DFT results

| compound | symmetry | case | functional | remark | result |
|---|---|---|---|---|---|
| CsGaSe2 | C2/c | Bi substituting for Se, 1 in 16 | r²SCAN | - | calculated HOMO-LUMO energy gap ΔEHL 1.026 eV |
| potassium thallium sulfide KTlS | P21/m | (100)-oriented surface, 16.7-Å-thick slab | HSE | - | electron affinity (EA) 1.6 eV |
| Ga3In3N4As2 | P3m1 | Co_Ga (site 2 of 3), 1/9 substitution | SevenNet-0 (machine-learned potential) | - | ΔE_sub 1.6 eV |
| TiZnGa intermetallic | P63/mmc | (11-20)-oriented surface, 8.4-Å-thick slab | GGA-PBEsol | - | E_surf 1.6 J/m^2 |
| Ba2Sr7 | P-3m1 | (0001) surface, 12.3 Å film | GGA-PBEsol | - | work function Φ 2.6 eV |
| MnRhSb | F-43m | (110) surface, 10.6 Å film | r²SCAN | - | mean nearest-neighbour (NN) spacing 2.585 Å; extent of the slab's atomic coordinates along the surface normal 8.703 Å; minimum atomic pair distance r_min 2.526 Å |
| Ti2NiPd intermetallic | Cmmm | - | EAM (force field) | doubtful: it relaxed to a cell whose proportions differ from the given one's by over 8% | atomic volume 15 Å^3/atom |
| scandium rhodium gallium silicide Sc3RhGa3Si2 | P-62m | (10-10)-oriented surface, 11.3-Å-thick slab | HSE12 | - | DOS within ~0.2 eV of EF 0.275 states/eV per atom |
| Li2CuAs | P-3m1 | neutral Li vacancy (site 2 of 2), 32-atom cell, from the pure elements | OFR2 | doubtful: it includes the strain energy of another functional's geometry | formation energy 0.8 eV |
| molybdenum dioxide | Fm-3m | P_O, 1/32 substitution | r²SCAN | - | ΔE_sub 7.2 eV |
| scandium chromium hydride Sc2CrH6 | Fm-3m | (111)-oriented surface, 7.5-Å-thick slab | GGA-PBEsol | - | electron affinity (EA) 2.3 eV |
| gold silver indium antimonide Au6AgIn2Sb | Cm | neutral v_Au (next to 1 Ag, 5 Au, 3 In and 1 Sb), periodic cell with 30 atoms | r²SCAN | - | mean outward relaxation of the nearest neighbours around the defect -0.166 Å; maximum atomic displacement in the host lattice 0.508 Å |
| Co2Pt2Ni5 intermetallic | C2/m | (001)-oriented surface, 10.8-Å-thick slab | r2SCAN+rVV10 | doubtful: it includes the strain energy of another functional's geometry | E_surf 2.6 J/m^2 |
| hafnium zirconium selenide Hf2ZrSe6 | C2/m | free-standing 2D crystal, 1 ML | DFT-LDA | - | electron affinity (EA) 5.3 eV |
| yttrium silicide Y3Si2 | P4/mbm | neutral v_Si, 30-atom host supercell, Y-rich regime | mBEEF | doubtful: it includes the strain energy of another functional's geometry | formation energy 0.6 eV |
| TaW3S5Te3 | Pm | P substituting for S (site 2 of 5), 1 in 10 | HSE | - | DOS within ~0.4 eV of EF 0.282 states/eV per atom |